[MS1] SrSn2Te3 (P-3m1), neutral Sn vacancy, 24-atom cell, from the pure elements (remark: doubtful: it includes the strain energy of another functional's geometry): formation energy = 1.34 eV
[PET-MAD-S 1.6 (machine-learned potential)] CaAuF4 (I4/mcm), neutral Au vacancy, 24-atom cell, from the pure elements: formation energy = 0.43 eV
[LDA (VWN)] (010) Hf₂O surface (No. 58), 8.5 Å thick film: density of states within about 0.2 eV of the Fermi level = 0.974 states/eV per atom
[PBEsol+DMFT] CaPdNiP₂ (No. 119): largest lasting moment of a d shell in the paramagnet = 0.087 μB, largest instantaneous moment of a d shell = 0.971 μB, mass enhancement of the quasiparticles = 1.232
[hybrid DFT (HSE06)] Sc₃Zr, (0001)-oriented film, thickness ≈ 8 Å, Y substituted for the outermost Sc: density of states within about 0.2 eV of the Fermi level = 1.001 states/eV per atom
[optB88-vdW] NbSn₂S₃Se₃ (No. 156), chlorine at the selenium position (site 1 of 3), on 1 of 12 sublattice sites (remark: doubtful: the average over energy may be far from the value at the Fermi level itself, and can even change the other way): density of states within about 0.4 eV of the Fermi level = 0.236 states/eV per atom
[r²SCAN+D3(BJ)] V₂MoSe₆ (No. 12): volume = 20.2 Å³/atom
[DFT (r2SCAN)] (11-20) BaSrBiAt surface (No. 160), 5.0 Å thick film: electron affinity = 2.31 eV
[hybrid DFT (HSE06)] LaSbO4 (I41/a), (001) surface, 11.6 Å film: calculated band gap = 4.60 eV
[r²SCAN+D3(BJ)] B3 beryllium telluride, silicon at the tellurium position, on 1 of 27 sublattice sites (remark: doubtful): net spin moment of the cell = 2 μB
[r²SCAN+SOC] Y₃Au₂Ga (No. 123) (remark: doubtful: it includes the strain energy of another functional's geometry): formation energy = -0.87 eV/atom
[optPBE-vdW] Ta₂MoN₃ (No. 26): calculated band gap = 0.00 eV
[DFT (r2SCAN)] CaRh₂Si₂ (No. 139), aluminum at the silicon position, on 1 of 10 sublattice sites: substitution energy = 0.50 eV
[hybrid DFT (HSE06)] CsZnAs (No. 12): lattice constant a = 14.62 Å, lattice constant b = 4.240 Å, lattice constant c = 6.813 Å, density = 4.464 g/cm³, mean distance to the nearest neighbour = 2.879 Å, β of the conventional cell = 105.8 °
[r²SCAN+rVV10] (100) YNiGe₂ surface (No. 63), 10.1 Å thick film (remark: doubtful: it includes the strain energy of another functional's geometry): surface energy = 1.55 J/m2
[r²SCAN+rVV10] (11-20) CoCu₂Al₃ surface (No. 156), 4.1 Å thick film (remark: doubtful): magnetic moment = 0.28 μB/atom
[DFT-PBEsol] LuSc₅Ru₄Al₂ (No. 139): calculated band gap = 0.00 eV
[DFT-PBEsol] RuRhZnSn (No. 216), neutral missing tin atom, 32-atom host supercell, chemical potentials taken from the elemental phases (remark: doubtful): formation energy = 4.34 eV
[hybrid DFT (HSE06)] (0001) MnFe₄ surface (No. 166), 8.0 Å thick film (remark: doubtful: it includes the strain energy of another functional's geometry): surface energy = 2.35 J/m2
[DFT-PBEsol] Nb₉Mo₇ (No. 221), tungsten at the niobium position (next to 8 Nb), on 1 of 18 sublattice sites: substitution energy = -0.04 eV
[SCAN+rVV10] ordered In₀.₂₅Ga₀.₇₅Te₀.₂₅Se₀.₇₅ (No. 8), 2D slab, 1L nanosheet (remark: doubtful: it includes the strain energy of another functional's geometry): formation energy = -0.45 eV/atom
[DFT (LDA)] Y₂Zn₂In (No. 127): density of states within about 0.4 eV of the Fermi level = 0.785 states/eV per atom
[hybrid DFT (HSE06)] MgY2Ag (P4/mmm): calculated band gap = 0.00 eV
[vdW-DF2] La₃Au₃As₂PH₃ (No. 146): volume = 20.9 Å³/atom
[hybrid DFT (HSE06)] ordered Ge₀.₇₅Si₀.₂₅ (No. 160), lead at the germanium position (site 4 of 12), on 1 of 36 sublattice sites (remark: doubtful: it includes the strain energy of another functional's geometry): substitution energy = 1.00 eV
[SG4] MgLaSn (No. 194), bismuth at the tin position, on 1 of 12 sublattice sites: density of states within about 0.4 eV of the Fermi level = 0.365 states/eV per atom
[hybrid DFT (HSE06)] (10-10) Rh₅Co surface (No. 164), 6.9 Å thick film: density of states within about 0.2 eV of the Fermi level = 0.533 states/eV per atom, spin polarisation near the Fermi level = -41.12 %, largest spin moment on one atom = 2.370 μB
[hybrid DFT (HSE06)] YPSe (Cm): calculated widest gap near the Fermi level = 0.409 eV, calculated gap between filled and empty levels = 0.409 eV
[PBEsol+DMFT] alpha-Sr₂VO₄ (No. 139), indium at the vanadium position, on 1 of 5 sublattice sites: largest lasting moment of a d shell in the paramagnet = 0.616 μB, largest instantaneous moment of a d shell = 1.518 μB
[DFT (r2SCAN)] LiAuH2 (R-3m), (11-20) surface, 7.8 Å film: surface energy = 0.39 J/m2
[mBEEF] LaScPtNiZn₄ (No. 38): density of states within about 0.4 eV of the Fermi level = 0.489 states/eV per atom
[hybrid DFT (HSE06)] In₃Al₄P₂As₅ (No. 1): calculated widest gap near the Fermi level = 1.934 eV, calculated gap between filled and empty levels = 1.934 eV